Computed values

SnAg2Pd3 [P2/m], Pt dopant on a Pd site (PtPd) (next to 6 Ag, 4 Pd and 2 Sn), 1 out of 12 by DFT-HSE06 -> average DOS within approximately ±0.4 eV of the Fermi level 0.257 states/eV per atom
V2Pd3Au3 [Fmmm] by DFT-HSE06 -> net magnetic moment μ 0.68 μB per atom
MgCd2SeTe2 [C2], neutral Mg vacancy, 24-atom cell by DFT-PBEsol -> average outward displacement of the defect's nearest neighbors -0.194 Å, max. displacement of host atoms 0.229 Å
Fr2SiCl6 [Fm-3m], neutral Cl monovacancy (VCl), 36-atom cell, chemical potentials of the pure elements by DFT-PBEsol -> formation enthalpy 2.83 eV
Al2Pt2Ba (100) [P4/nmm], 6.6-Å-thick slab by r2SCAN+SOC -> E_surf 0.88 J/m^2
tetragonal perovskite RuSrO3 [I4/mcm], Si dopant on a Ru site (SiRu), 1 out of 8 by DFT-r2SCAN -> unit-cell parameter a 5.485 Å, cell parameter along the c axis 7.875 Å, avg. dopant–NN distance (6 neighbors) 1.830 Å, change in average atomic volume -2.347 %
Ti6CN2 [P42/mnm], P dopant on a N site (PN), 1 out of 8 by DFT-r2SCAN -> unit-cell parameter a 5.007 Å, cell parameter along the c axis 9.311 Å, avg. dopant–NN distance (6 neighbors) 2.289 Å, change in average atomic volume 3.435 %
Ni9TaSb2 [P4/mmm], W dopant on a Ta site (WTa), 1 out of 4 by DFT-r2SCAN -> average DOS within approximately ±0.4 eV of the Fermi level 0.692 states/eV per atom
M-type GdTaO4 [C2/c], N substituting for O (3-fold site), 1 in 16 by DFT-HSE06 (remark: doubtful) -> theoretical width of the largest electronic gap close to EF 2.359 eV
Au2In3P5 [C2/m] by MACE-MPA-0 (machine-learned potential) -> B0 73 GPa
CaRhSb2 [P4/nmm], (101) surface, 7.9 Å film by DFT-HSE06 (remark: doubtful) -> average DOS within approximately ±0.2 eV of the Fermi level 0.184 states/eV per atom
Ga2Mn2Si [P-3m1] by DFT-PBEsol -> B0 135 GPa